At the HSE03 level, B₂NP in Pmc2₁ shows a calculated direct band gap of 1.580 eV.
At the PBEsol level, AlInP₂ in P3m1 shows a hole conductivity effective mass (directional harmonic mean) of 0.294 m_0, a G_VRH of 37.10 GPa, a Young's modulus E in the Hill approximation of 95.68 GPa, a C11 of 128.8 GPa and a C12 of 53.98 GPa.
At the PBEsol level, NbMoSi4 in Cmmm shows a crystal density of 6.016 g cm⁻³, an average nearest-neighbour interatomic distance of 2.640 angstrom, a length of lattice vector a of 4.561 angstrom, a b-axis length of 7.993 angstrom, a unit-cell edge length c of 4.561 angstrom and an average nearest-neighbor distance at the 10-coordinate Nb site of 2.645 angstrom.
According to HSE06@PBE, NaNCO in R3m (+2% biaxial strain in the (0001) plane) has a calculated E_gap of 5.90 eV.